DFT results

Task: estimate the transition-state theory on HSE06-D3(BJ)//r2SCAN+rVV10 result for the reaction Cl* + Hf(NEtMe)4 → NEtMe* + HfCl(NEtMe)3 (Hf(NEtMe)4 = tetrakis(ethylmethylamido)hafnium) on chlorinated monoclinic HfO2(-111), with 2.3 terminal Cl and 6.9 bridging Cl per nm² (1.31 nm² cell, gas at 10 Pa) (remark: r2SCAN+rVV10 missed its lab check on sticking probabilities; includes the strain of a crowded layer).
Answer: log10(net TOF / s⁻¹) at 150 °C, without competing reactions -15.2, log10(net TOF / s⁻¹) at 250 °C, without competing reactions -13.4, log10(net TOF / s⁻¹) at 350 °C, without competing reactions -12.2 and log10(net TOF / s⁻¹) at 450 °C, without competing reactions -11.3